cassiterite (stannic oxide), N$_{\mathrm{O}}$ defect, μ$_{tot}$(q = +3) = 2 μB, μ$_{tot}$(q = +2) = 1 μB by r2SCAN (remark: it has rearranged away from the named sites; one charge is never the lowest (negative U); one charge would lose its carrier to a band; this method missed its lab check) → transition level above valence band (+3/+2) -0.13 eV, transition level below conduction band (+3/+2) 1.90 eV
H interstitial in amorphous In-Si-O (In:Si = 5:1), electron chemical potential at the CBM, ½H$_{2}$ as the reservoir by HISS (remark: a learned potential made the glass; not checked against measurements) → standard deviation over sites of the formation energy (charge +1) 0.34 eV, standard deviation over sites of the formation energy (charge -1, counting only the hydride at -1) 0.26 eV
hafnium metal (Hf) (P6$_{3}$/mmc), F bound to a monovacancy, fluorine uptake from gaseous F$_{2}$ at a site bordered by 3 Hf, counting the cost of creating the vacancy by r²SCAN+rVV10 on rescaled r²SCAN geometries (remark: not checked against measurements) → solution energy (without zero-point energy) -2.08 eV, solution energy (with zero-point energy from r2SCAN) -2.06 eV
transition state of the gas-phase ligand exchange Ru(C2H5)Cp(CO)2 + TiCl4 → RuCpCl(CO)2 + Ti(C2H5)Cl3, singlet pathway by ωB97X-D3(BJ) → Ru-C distance (breaking bond) 2.99 Å, Ru-C Mayer bond order (breaking bond) 0.16, Ti-Cl distance (breaking bond) 2.42 Å, Ti-Cl Mayer bond order (breaking bond) 0.69, Ru-Cl distance (forming bond) 3.04 Å, Ru-Cl Mayer bond order (forming bond) 0.25
adsorbate-free Rh(111) surface, ordered monolayer of the carboxylic acid C7H5F9O2 (R-COOH → RCOO* + ½ H2, R = 1H,1H,2H,2H-perfluorohexyl), surface density 2.68 molecules per nm², 1 in each cell by BEEF-vdW on rev-vdW-DF2 geometries (remark: this kind of calculation missed its lab check; such changes were mostly too negative) → change in work function on coating -0.32 eV
bare copper (100) substrate, band of the antisymmetric Si-C stretch of CH3 bonded to Si (mixed with the rock of CH3 bonded to Si; 2 modes per cell) at the reacting site after the step SiMe3(NMe2) → SiMe3* + NMe2*, slab model with a cell area of 1.0 nm² by r²SCAN+rVV10 (remark: not checked against measurements; the product may have lower forms) → infrared intensity (per cell, field normal to the surface) 0.0 km/mol
fluorinated wurtzite ZnO(0001), with 5.6 bridging F per nm², recoil ejection of ZnF from the surface, kick away from the surface along its normal, on ZnF as a whole incl. bridging ligands, 3 Zn-O, 1 Zn-F and 2 F-Zn anchoring bonds, Zn 1.10 Å below the topmost atom, 1.08 nm² cell, 0 K by r²SCAN molecular dynamics (remark: not checked against measurements; may be off, as the trajectory didn't conserve energy well; it passes close to another atom; the threshold for a recoil of one of its atoms alone could be quite different) → threshold recoil energy (at which the Zn leaves as ZnF2) 6.11 eV
monoclinic zirconium oxide (P2$_{1}$/c), Au$_{\mathrm{Zr}}$ defect, spin magnetic moments of 1 and 0 μB in charge states +2 and +1, respectively, metastable in charge state +1 by r2SCAN (remark: one charge would lose its carrier to a band; such values missed their lab check) → effective phonon energy (charge +2, along the +2/+1 configuration coordinate) 28 meV, relaxation energy (charge +1, from the geometry of charge +2) 0.90 eV, Huang Rhys factor (charge +1, from the geometry of charge +2) 20, effective phonon energy (charge +1, along the +2/+1 configuration coordinate) 37 meV, emission width at 0 K (electron capture at charge +2) 0.54 eV